DFT results

W3Mo3B4 (Amm2)
functional: DFT-r2SCAN
spectral reflectance R(λ) at 450 nm: 50 %
spectral reflectance R(λ) at 550 nm: 61 %
spectral reflectance R(λ) at 633 nm: 66 %
spectral reflectance R(λ) at 650 nm: 67 %

IrPS (Pca21)
functional: DFT-r2SCAN
bulk elastic modulus: 201 GPa

strontium magnesium cobalt oxide SrMg14CoO16 (#47)
functional: r2SCAN+U
a-axis hole effective mass: 2.8 m₀
effective mass of holes in the b direction: 10 m₀

titanium vanadium oxide TiVO4 (#12)
functional: r2SCAN+U
effective mass of holes in the b direction: 2.2 m₀
a-axis hole effective mass: 4.9 m₀

MgB2C2 (Pnnm)
functional: r2SCAN shifted to the HSE06 gap
calculated absorption onset energy minus bandgap: 0.39 eV
absorption threshold for vertical transitions at α = 10 μm⁻¹: 3.03 eV
direct optical absorption coefficient α at λ = 589 nm: 0.00 per μm
theoretical maximum power conversion efficiency of a 0.5 μm thick solar cell from direct absorption: 8.1 %

Pd-Au-In compound Pd5AuIn6 (#65)
functional: DFT-r2SCAN
formation energy per atom: -0.49 eV per atom

BaV6Se8 (R-3)
functional: DFT-HSE06
calculated Eg: 0.28 eV

Ti-Cu-Au compound TiCuAu2 (#59)
functional: DFT-r2SCAN
ρλ product along the least favorable axis: 18.1 ×10⁻¹⁶ Ω m²

barium copper gold phosphide Ba2CuAuP2 (#187)
functional: DFT-HSE06
calculated Eg: 0.00 eV

thallium tin vanadium bromide TlSnVBr6 (#149)
functional: r2SCAN+U+rVV10
volume: 33.1 Å^3/atom

Cd3UO6 (R-3)
functional: DFT-r2SCAN
r2SCAN band gap without spin-orbit coupling: 2.05 eV

gold antimonide Au7Sb (#12)
functional: DFT-r2SCAN
spectral reflectance R(λ) at 450 nm: 59 %
spectral reflectance R(λ) at 550 nm: 67 %
spectral reflectance R(λ) at 633 nm: 72 %
spectral reflectance R(λ) at 650 nm: 72 %